Simulation summary

When the initial uptake of SiH4 with no inhibitor on bare Si(100), with buckled dimers (p(2×2)) versus dried amorphous SiO2, with strained, exposed Si and 1.4 free OH per nm² (precursor at 10 Pa) is calculated with transition-state theory on r2SCAN+rVV10 (no better than guessing on published processes) (remark: this method missed its lab check on sticking probabilities; first steps on ideal surfaces, not a film's selectivity; one patch of a glass that a learned potential made; the limits are for a further step that takes 1 s or no time; the slab has a lower form; this approach missed its lab check on selectivity), the lower limit of log10 of the uptake rate on bare Si over that on dried SiO2 (400 °C) is 2.4, the lower limit of log10 of the uptake rate on bare Si over that on dried SiO2 (500 °C) is 2.1, the lower limit of log10 of the uptake rate on bare Si over that on dried SiO2 (600 °C) is 1.0, the upper limit of log10 of the uptake rate on bare Si over that on dried SiO2 (400 °C) is 4.2, the upper limit of log10 of the uptake rate on bare Si over that on dried SiO2 (500 °C) is 5.3 and the upper limit of log10 of the uptake rate on bare Si over that on dried SiO2 (600 °C) is 5.4.